DFT results

r2SCAN gives Al at the Σ7(111) twist GB in fcc Cu (replacing copper 1.0 Å from the grain-boundary plane, one solute atom for every 1.16 nm²) (remark: this method missed its lab check) an energy change on moving the solute from a substitutional site in bulk Cu to the segregation site of -0.08 eV.